[DFT (PBE)] (110)-oriented rock-salt HfN surface [Fm-3m], 6.4 Å slab: mean distance to the nearest neighbour = 2.183 Å, distance between the film's outermost nuclei = 4.677 Å, shortest distance between two atoms = 2.173 Å
[DFT (PBE)] AuGa, slab model of the (001) surface, ~10 Å thick, outermost Ga replaced by Sn: mean distance to the nearest neighbour = 2.669 Å, height between the outermost atoms = 9.322 Å, distance from a replaced site to the nearest atom of the rest of the film = 2.856 Å
[r2SCAN meta-GGA] (11-20)-oriented Ga2Al3PSb4 surface [R3m], 8.5 Å slab: mean distance to the nearest neighbour = 2.556 Å, distance between the film's outermost nuclei = 7.183 Å, shortest distance between two atoms = 2.312 Å
[DFT (PBEsol)] Cu3Al2, slab model of the (001) surface, roughly 8 Å in thickness, a {210} face of the cubic parent, outermost aluminum substituted with indium: mean distance to the nearest neighbour = 2.450 Å, height between the outermost atoms = 8.150 Å, distance from a replaced site to the nearest atom of the rest of the film = 2.468 Å
[DFT (PBE)] (10-10)-oriented HfMoP surface [P-62m], 6.0 Å slab: mean distance to the nearest neighbour = 2.559 Å, distance between the film's outermost nuclei = 4.473 Å, shortest distance between two atoms = 2.417 Å
[r2SCAN meta-GGA] (11-20)-oriented PdTeSe surface [P3m1], 5.9 Å slab: mean distance to the nearest neighbour = 2.534 Å, distance between the film's outermost nuclei = 3.673 Å, shortest distance between two atoms = 2.446 Å
[r2SCAN meta-GGA] (110)-oriented YHg surface [Pm-3m], 10.4 Å slab: mean distance to the nearest neighbour = 3.172 Å, distance between the film's outermost nuclei = 7.840 Å, shortest distance between two atoms = 3.168 Å
[DFT (PBE)] (110)-oriented antifluorite Mg2Pb surface, 4.9 Å slab: mean distance to the nearest neighbour = 2.987 Å, distance between the film's outermost nuclei = 2.929 Å, shortest distance between two atoms = 2.987 Å
[DFT (PBEsol)] delta-AuSn [P63/mmc], (10-10) surface, 15.0 Å film: mean distance to the nearest neighbour = 2.788 Å, distance between the film's outermost nuclei = 13.33 Å, shortest distance between two atoms = 2.749 Å
[DFT (PBE)] (110)-oriented HfZrCN surface [P4/mmm], 9.2 Å slab: mean distance to the nearest neighbour = 2.222 Å, distance between the film's outermost nuclei = 7.088 Å, shortest distance between two atoms = 2.125 Å
[DFT (PBEsol)] Mn2Fe3 [Fmmm], (010) surface, 7.8 Å film: mean distance to the nearest neighbour = 2.350 Å, distance between the film's outermost nuclei = 5.899 Å, shortest distance between two atoms = 2.296 Å
[r2SCAN meta-GGA] ecandrewsite (ZnTiO3), (0001) surface plane, 4.6 Å slab: mean distance to the nearest neighbour = 1.880 Å, distance between the film's outermost nuclei = 2.927 Å, shortest distance between two atoms = 1.873 Å
[DFT (PBEsol)] (10-10)-oriented FePd surface [P63/mmc], 4.6 Å slab: mean distance to the nearest neighbour = 2.478 Å, distance between the film's outermost nuclei = 3.624 Å, shortest distance between two atoms = 2.361 Å
[DFT (PBE)] (110)-oriented HfPdBi surface [I4mm], 7.2 Å slab: mean distance to the nearest neighbour = 2.809 Å, distance between the film's outermost nuclei = 5.015 Å, shortest distance between two atoms = 2.634 Å
[DFT (PBEsol)] (11-20)-oriented Ge7C surface [P3m1], 3.8 Å slab: mean distance to the nearest neighbour = 2.229 Å, distance between the film's outermost nuclei = 2.769 Å, shortest distance between two atoms = 1.899 Å
[DFT (PBE)] (10-10)-oriented wurtzite AlP surface, 13.5 Å slab: mean distance to the nearest neighbour = 2.346 Å, distance between the film's outermost nuclei = 11.62 Å, shortest distance between two atoms = 2.263 Å